[PBEsol] Ti4NiAl (space group I422): lowest optical-branch frequency at the BZ center (negative for an imaginary mode) = -35.55 1/cm
[SevenNet-0 (machine-learned potential)] Zn5S2SeTe2 (space group Cm), +1% biaxial strain in the (001) plane: lowest optical-branch frequency at the BZ center (negative for an imaginary mode) = 43.85 1/cm
[PBEsol] BaZnIn2Ge (space group Imm2): lowest optical-branch frequency at the BZ center (negative for an imaginary mode) = -31.93 1/cm
[PBEsol] Cu3SbS4 (space group P-43m), -2.4% uniaxial strain along [111]: lowest optical-branch frequency at the BZ center (negative for an imaginary mode) = 68.17 1/cm
[AM05] Hf3TiRh4Bi4 (space group P-43m): lowest optical-branch frequency at the BZ center (negative for an imaginary mode) = 70.63 1/cm, refractive index difference n_e − n_o = 0.000
[r²SCAN+D3(BJ)] AlSeCl7 (space group P1), at 2 GPa: lowest optical-branch frequency at the BZ center (negative for an imaginary mode) = 54.33 1/cm
[HSE06] Mg2STe (space group P3m1): lowest optical-branch frequency at the BZ center (negative for an imaginary mode) = 66.41 1/cm
[MACE-MPA-0 (machine-learned potential)] BaSrHgSb2 (space group Cmc21): lowest optical-branch frequency at the BZ center (negative for an imaginary mode) = 29.87 1/cm